Computed values

At the PBEsol + non-self-consistent spin-orbit coupling level, Pt (space group Fm3̄m) (remark: not checked against measurements) shows a bulk ballistic G/A along [111] (T = 300 K) of 1.73 ×10¹⁵ S/m². At the r2SCAN level, PtSi (space group Pnma) (remark: not checked against measurements) shows a bulk ballistic G/A along [010] (T = 300 K) of 0.429 ×10¹⁵ S/m². According to PBEsol + non-self-consistent spin-orbit coupling on rescaled r2SCAN geometries, RhSi (space group P213) (remark: not checked against measurements) has a bulk ballistic G/A along [110] (T = 300 K) of 0.0990 ×10¹⁵ S/m². According to PBEsol on rescaled r2SCAN geometries, Al (space group Fm3̄m) (remark: not checked against measurements) has a bulk ballistic G/A along [110] (T = 300 K) of 1.46 ×10¹⁵ S/m². At the RPBE on rescaled r2SCAN geometries level, RuAl (space group Pm-3m) (remark: not checked against measurements) shows a bulk ballistic G/A along [001] (T = 300 K) of 1.24 ×10¹⁵ S/m². According to PBEsol on rescaled r2SCAN geometries, Au (space group Fm3̄m) (remark: not checked against measurements) has a bulk ballistic G/A along [110] (T = 300 K) of 0.918 ×10¹⁵ S/m². At the r2SCAN level, MoSi₂ (space group I4/mmm) (remark: not checked against measurements) shows a bulk ballistic G/A along [100] (T = 300 K) of 0.108 ×10¹⁵ S/m². At the RPBE on rescaled r2SCAN geometries level, CoSi (space group P2₁3) (remark: not checked against measurements) shows a bulk ballistic G/A along [12̄1] (T = 300 K) of 0.0762 ×10¹⁵ S/m². At the r2SCAN level, WSi2 (space group I4/mmm) (remark: not checked against measurements) shows a bulk ballistic G/A along [100] (T = 300 K) of 0.129 ×10¹⁵ S/m². According to PBEsol + non-self-consistent spin-orbit coupling on rescaled r2SCAN geometries, Os (space group P6₃/mmc) (remark: not checked against measurements) has a bulk ballistic G/A along [101̄0] (T = 300 K) of 1.09 ×10¹⁵ S/m². According to r2SCAN, Mo (space group Im3̄m) (remark: not checked against measurements) has a bulk ballistic G/A along [12̄1] (T = 300 K) of 1.19 ×10¹⁵ S/m².